Computed values

Within DD-PBE0 on HSE06 geometries, a silver–hydrogen defect pair (Ag_Zn–H_i) in ZnO (zinc oxide) (charge +1, spin 1/2, about Cs symmetry, nucleus: Zn with 4 O at 1.94 to 2.01 Å, 3.03 Å from the atom with the most spin, mean of 2 alike) (remark: sensitive to the k-mesh; the isotropic part lacks core polarization) is found to have an isotropic hyperfine coupling constant of ⁶⁷Zn of -6.82 MHz and a Zn-67 anisotropic HFCC A_dip (A∥ = A_iso + 2A_dip) of 0.91 MHz. Within DD-PBE0 on HSE06 geometries, a nitrogen–vacancy defect pair (N_O–V_In) in InGaZnO4 (indium gallium zinc oxide) (P2/m) (Ga and Zn ordered in rows, charge +1, spin 1/2, on the In site with 6 O at a mean 2.19 Å and the O site with 1 Ga and 3 In at a mean 2.15 Å, about C1 symmetry, nucleus: Zn with 4 O at 1.93 to 2.16 Å, 3.84 Å from the atom with the most spin) (remark: the isotropic part lacks core polarization) is found to have an isotropic hyperfine coupling constant of ⁶⁷Zn of 1.73 MHz and a Zn-67 anisotropic HFCC A_dip (A∥ = A_iso + 2A_dip) of 0.25 MHz.